Calculated properties

transition-state theory on r²SCAN+rVV10 gives tetrakis(dimethylamido)hafnium adsorbed on a full inhibitor layer of butanethiol (bound by BuSH → C4H9S* + ½ H2; 5.4 per nm²), less one molecule per cell, on clean Pt(111) surface (lateral cell area 1.67 nm², under 10 Pa of gas) (remark: not checked against measurements; with estimated vibrations) a log10 of the equilibrium site occupancy (fraction of sites) by the intact molecule at 250 °C, neglecting reactions of -8.8.